Calculated properties

r²SCAN+rVV10 predicts that Mo4Sb6Te17 [P312] has a density of 6.54 g/cm³, an energy above competing phases of 24 meV/atom and a cohesive energy of 3.27 eV/atom.